First-principles data

We ran vdW-DF-cx on trigonal MgZnSe2 (P3m1, #156) ((0001)-plane biaxial strain: +1.6%) and found that its volume per atom is 26 Å3/atom.
We ran LDA on rhombohedral Mg2ZnCu3 (R-3m, #166) and found that its volume per atom is 14 Å3/atom.
When orthorhombic ZrNbW2N4 (Pmm2, #25) is calculated with PBEsol, the volume per atom is 10 Å3/atom.
When orthorhombic Pb4SSeTe2 (Pmm2, #25) is calculated with PBE, the volume per atom is 32 Å3/atom.